Simulation summary

With r2SCAN+rVV10, we obtain for Cl/Si(100), coverage 5.1 Cl nm⁻², adsorbed on the clean p(2×2) buckled-dimer reconstruction (surface unit cell of 1.18 nm²) (remark: from a provisional projection) a mean ICOHP of the intact back bonds to Si before the modification (surface Si bonded to 1 Cl of the added atoms) of -5.59 eV and a mean ICOHP of the intact back bonds to Si after the modification (surface Si bonded to 1 Cl of the added atoms) of -5.29 eV.

With optB88-vdW//rev-vdW-DF2, we obtain for the step in which adsorbed CCCCHO and adsorbed O react to give adsorbed CCCCO and adsorbed OH on Mo(110) (remark: not checked against measurements) a reaction energy (each species adsorbed separately) of 1.52 eV.

Calculations on a Sb_N center in beta-trisilicon tetranitride (space group P63/m) (charge -2, on the N site with 3 Si at 1.73 to 1.74 Å, atom: Si with 2 N at 1.74 to 1.80 Å, 1 Sb at 2.37 Å and 1 Si at 2.43 Å, 1.6 Å from the defect) with r2SCAN ΔSCF (remark: such values missed their lab check; the frozen core may make Si's shifts 10 to 20% too large) yield a core-level Si 2p binding-energy shift (relative to the perfect crystal) of -3.56 eV, an initial-state part of the Si 2p shift (relative to the perfect crystal) of -2.56 eV and a final-state (screening) part of the Si 2p shift (relative to the perfect crystal) of -1.00 eV.

Calculations on an O atom (neighbours In at 2.05 Å (which has 5 O), In at 2.06 Å (4 O), In at 2.17 Å (5 O); 3.0 Å from the defect) at an O vacancy (charge +2; the missing O was bonded to 2 In, 1 Ga and 1 Zn; nearest metals In at 2.4 Å, In at 2.5 Å, Zn at 2.5 Å, Ga at 2.9 Å and Ga at 3.4 Å) in a-InGaZnO4 (cooling rate 3 K/ps) (spectral broadening 1 eV, measured ZnO peak used as the energy calibration standard) with LAK with a full core hole on r2SCAN geometries (remark: not checked against measurements; a learned potential made the glass) yield a peak cross-section of the O K-edge absorption (1st of 2 peaks) of 1.01 Mb and a peak cross-section of the O K-edge absorption (2nd of 2 peaks) of 0.78 Mb.